Simulation summary

Crystal  System  Functional  Remark  Result
hydroxylated monoclinic HfO2(-111), with 2.3 terminal OH and 2.3 bridging OH per nm²  reaction O-H* + Ru(EtCp)2 → O-Ru(EtCp)* + EtCpH (Ru(EtCp)2 = bis(ethylcyclopentadienyl)ruthenium), 1.31 nm² cell, gas at 10 Pa  transition-state theory on r2SCAN+rVV10  this method missed its lab check on sticking probabilities  activation energy of the reaction from the adsorbed state, from the local Arrhenius slope at 250 °C 1.92 eV; log10 of the forward prefactor in s⁻¹ at 250 °C, with the adsorbed state as the initial state 12.7; base-10 logarithm of the unimolecular rate constant from the adsorbed state in s⁻¹ at 250 °C -5.8; log10 of the backward rate constant (s⁻¹) at 250 °C 8.7; log10 of the reaction probability per surface collision at 250 °C -14.6
OCH$_{3}$-covered SiO$_{2}$(101) in the α-cristobalite phase with an areal density of 4.9 OCH$_{3}$/nm²  reaction OMe* + MoCl5 → Cl* + MoCl4(OMe), in-plane cell area 1.63 nm², pressure of the gas 10 Pa  transition-state theory on r2SCAN+rVV10  this method missed its lab check on sticking probabilities; an approximate top, which may be no true saddle; with estimated vibrations  activation energy of the reaction from the adsorbed state, from the local Arrhenius slope at 250 °C 1.23 eV; log10 of the forward prefactor in s⁻¹ at 250 °C, with the adsorbed state as the initial state 11.5; base-10 logarithm of the unimolecular rate constant from the adsorbed state in s⁻¹ at 250 °C -0.3; log10 of the backward rate constant (s⁻¹) at 250 °C 0.5; log10 of the reaction probability per surface collision at 250 °C -11.1
W (110), bare  reaction Hf(NMe2)4 → C8H23HfN4* + H* (by C-H scission; Hf(NMe2)4 = tetrakis(dimethylamido)hafnium) at a full inhibitor layer of pinacolborane (bound by HBpin → BC6H12O2* + ½ H2; 2.7 per nm²), less one molecule per cell,, in-plane cell area 1.48 nm², pressure of the gas 10 Pa  transition-state theory on rev-vdW-DF2//r2SCAN+rVV10  not checked against measurements; with estimated vibrations  activation energy of the reaction from the adsorbed state, from the local Arrhenius slope at 250 °C 0.53 eV; base-10 logarithm of the unimolecular rate constant from the adsorbed state in s⁻¹ at 250 °C 3.4; log10 of the reaction probability per surface collision at 250 °C -7.1